Calculated properties

Within r²SCAN+rVV10, the band of the rock of CH3 bonded to Si (mixed with the antisymmetric Si-C stretch of CH3 bonded to Si; the 3rd highest in wavenumber of 3 such; one mode per cell) at the reacting site after the step O-H* + SiMe3(NMe2) → O-SiMe2(NMe2)* + CH4 on amorphous SiO$_{2}$ with a surface OH density of 4.1 nm⁻² (cell area 1.5 nm²) (remark: one small patch, and a learned potential made the glass; noisy force constants; the product may have lower forms) is found to have a share of the assigned vibration in the band of 53 %.

Within r²SCAN+rVV10, the band of the symmetric Si-Cl stretch of Cl bonded to Si (mixed with the motion of the slab's own bonds; Ge-Si stretch of Si bonded to three Cl and Ge; the lower in wavenumber of 2 such; one mode per cell) at the reacting site after the step SiHCl3(g) → SiCl3* + H* (at the two atoms of one dimer (bare Si and bare Ge)) on clean 2×1-reconstructed Si(001) surface (cell area 2.4 nm²) (remark: the product may have lower forms; less sure, as it couples to atoms that were held) is found to have a share of the assigned vibration in the band of 23 %.

The band of the scissor of NH2 bonded to Hf (mixed with the scissor of NH2 bonded to Hf and Si; 3 modes per cell) at the reacting site before the step N-H* + N-Hf(NH2)3* → (N)2Hf(NH2)2* + NH3 (earlier: HfCl4 binds at N-H and loses Cl as HCl, then NH3 replaces the grafted group's Cl with NH2, releasing HCl (three times)) on β-Si$_{3}$N$_{4}$(0001) surface terminated with 6.0 NH$_{2}$ and 6.0 NH per nm² (cell area 1.5 nm²) was studied in r²SCAN+rVV10, where its share of the assigned vibration in the band equals 59 %.

Within r²SCAN+rVV10, the band of the bend of NH bonded to C and two Mo (the 2nd highest in wavenumber of 3 such; one mode per cell) at the reacting site after the step aniline → NHPh* + H* (aniline dissociates at a bond to H) on bare molybdenum (110) substrate (cell area 1.1 nm²) (remark: the product may have lower forms) is found to have a share of the assigned vibration in the band of 32 %.

Within r²SCAN+rVV10, the band of the antisymmetric Al-O stretch of O bonded to two Al and Hf (mixed with the skeletal bend at Al bonded to six O; antisymmetric Al-O stretch of OH bonded to two Al; one mode per cell) at the reacting site after the step O-H* + Hf(OMe)4 → O-Hf(OMe)3* + MeOH on hydroxylated α-Al$_{2}$O$_{3}$(0001) surface with 15.3 bridging OH groups per nm² (cell area 1.4 nm²) (remark: the product may have lower forms; less sure, as it couples to atoms that were held) is found to have a share of the assigned vibration in the band of 19 %.

The band of the bend of OH bonded to two Zn (mixed with the bend of OH bonded to Ga and In; the lower in wavenumber of 2 such; one mode per cell) at the reacting site before the step O-H* + O-AlMe2* → (O)2AlMe* + CH4 (earlier: AlMe3 monomer binds at O-H and loses Me as CH4) on amorphous InGaZnO4 with 6.9 OH per nm² (1.2 nm² cell) was studied in r²SCAN+rVV10 (remark: one small patch, and a learned potential made the glass; noisy force constants), where its share of the assigned vibration in the band equals 56 %.

Within r²SCAN+rVV10, the band of the skeletal bend at N bonded to two C and two Ru (mixed with the rock of CH3 bonded to N; symmetric Ru-N stretch of N bonded to two C and two Ru; the higher in wavenumber of 2 such; one mode per cell) at the reacting site after the step SiMe3* → SiMe2* + Me* (earlier: SiMe3(NMe2) dissociates at its bond to NMe2) on bare Ru(0001) (1.0 nm² cell) (remark: the product may have lower forms) is found to have a share of the assigned vibration in the band of 50 %.